First-principles data

r²SCAN ΔSCF on r²SCAN+rVV10 geometries predicts that a surface Ru atom (bonded to 9 Ru, and to O of the adsorbate; level with the adsorbate-free surface's top heavy atom) beside intact adsorbed iPrOH on adsorbate-free Ru(0001) (surface coverage 0.99 nm⁻²) has a Ru 3d5/2 core-level binding energy relative to EF (calibrated against one experimental peak) of 279.83 eV, a Ru 3d5/2 BE shift from the substrate signal of -0.17 eV, an initial-state contribution to the substrate-referenced ruthenium 3d5/2 binding-energy shift of -0.12 eV and a final-state contribution to the Ru 3d5/2 core-level shift relative to the substrate peak of -0.05 eV.
RPBE ΔSCF on r²SCAN+rVV10 geometries predicts that a surface Ru atom (bonded to 6 Al and 4 Ru, and to C and O of the adsorbate; 0.1 Å above the adsorbate-free surface's top heavy atom) beside intact adsorbed CF3COOH on bare RuAl(110) (coverage 1.00 per nm²) (remark: its lab check passed, but had no case like this; its calibration, in a metal, may not carry over) has a Ru 3d5/2 core-level binding energy relative to EF (calibrated against one experimental peak) of 279.20 eV.